According to r2SCAN with half a core hole, an O atom (of a hydroxyl; neighbours Ga at 1.88 Å (which has 4 O), Ga at 1.93 Å (5 O); H at 0.973 Å; 0.97 Å from the defect) at interstitial H (charge +1; as a hydroxyl; nearest metals Ga at 2.5 Å, Ga at 2.6 Å, Ga at 2.7 Å, Zn at 2.9 Å and Ga at 2.9 Å) in a-Ga-Zn-O (cation ratio Ga:Zn = 2:1) (remark: such values missed their lab check; a learned potential made the glass; includes a lasting rearrangement of the glass) has an O K-edge onset energy relative to that of the same atom in the defect-free cell of 1.46 eV and a change in oxygen K-edge X-ray absorption centroid energy from that of the same atom without the defect of 1.04 eV.
According to r2SCAN with half a core hole, an O atom (neighbours Ga at 1.83 Å (which has 4 O), Zn at 1.89 Å (5 O), In at 2.16 Å (5 O); 2.97 Å from the defect) at an O vacancy (charge 0; the missing O was bonded to 2 In and 1 Ga; nearest metals Ga at 1.5 Å, In at 2.4 Å, In at 2.5 Å, Zn at 2.9 Å and Ga at 2.9 Å) in amorphous indium gallium zinc oxide with an atomic ratio of In:Ga:Zn = 2:3:1 (remark: such values missed their lab check; a learned potential made the glass) has an O K-edge onset energy relative to that of the same atom in the defect-free cell of -0.28 eV and a change in oxygen K-edge X-ray absorption centroid energy from that of the same atom without the defect of -0.04 eV.
At the LAK with a full core hole on r2SCAN geometries level, an O atom (of a hydroxyl; neighbours Zn at 1.97 Å (which has 4 O), Zn at 2.07 Å (4 O), In at 2.34 Å (6 O); H at 0.993 Å; 0.99 Å from the defect) at interstitial H (charge +1; as a hydroxyl; nearest metals Zn at 2.3 Å, Zn at 2.4 Å, Zn at 2.5 Å, Zn at 2.6 Å and In at 2.8 Å) in amorphous indium gallium zinc oxide with an atomic ratio of In:Ga:Zn = 1:3:6 (remark: such values missed their lab check; a learned potential made the glass; includes a lasting rearrangement of the glass) shows an O K-edge onset energy relative to that of the same atom in the defect-free cell of 1.74 eV and a change in oxygen K-edge X-ray absorption centroid energy from that of the same atom without the defect of 1.43 eV.
At the r2SCAN with half a core hole level, an O atom (of a hydroxyl; neighbours Ga at 1.87 Å (which has 5 O), Ga at 1.98 Å (5 O); H at 0.964 Å; 0.96 Å from the defect) at interstitial H (charge +1; as a hydroxyl; nearest metals Ga at 2.5 Å, Ga at 2.5 Å, Ga at 2.8 Å, Ga at 2.8 Å and In at 3.0 Å) in amorphous In-Ga-Zn oxide (In:Ga:Zn = 1:4:1) (remark: such values missed their lab check; a learned potential made the glass) shows an O K-edge onset energy relative to that of the same atom in the defect-free cell of 2.60 eV and a change in oxygen K-edge X-ray absorption centroid energy from that of the same atom without the defect of 1.23 eV.
According to r2SCAN with half a core hole, an O atom (neighbours In at 2.10 Å (which has 5 O), In at 2.12 Å (4 O), Zn at 2.18 Å (4 O), In at 2.27 Å (5 O); 2.89 Å from the defect) at an O vacancy (charge 0; the missing O was bonded to 3 In and 1 Zn; nearest metals In at 1.2 Å, In at 2.2 Å, In at 2.4 Å, Zn at 2.6 Å and In at 3.6 Å) in a-In-Zn-O (cation ratio In:Zn = 2:1) (remark: such values missed their lab check; a learned potential made the glass; it may ionize in a larger cell) has an O K-edge onset energy relative to that of the same atom in the defect-free cell of -0.04 eV and a change in oxygen K-edge X-ray absorption centroid energy from that of the same atom without the defect of -0.11 eV.
At the LAK with a full core hole on r2SCAN geometries level, an O atom (of a hydroxyl; neighbours Zn at 2.05 Å (which has 4 O), Zn at 2.12 Å (4 O), In at 2.25 Å (6 O); H at 0.971 Å; 0.97 Å from the defect) at interstitial H (charge +1; as a hydroxyl; nearest metals Zn at 2.4 Å, Zn at 2.5 Å, In at 2.7 Å, In at 2.7 Å and Zn at 3.0 Å) in a-In-Zn-O (cation ratio In:Zn = 1:2) (remark: such values missed their lab check; a learned potential made the glass) shows an O K-edge onset energy relative to that of the same atom in the defect-free cell of 2.17 eV and a change in oxygen K-edge X-ray absorption centroid energy from that of the same atom without the defect of 0.84 eV.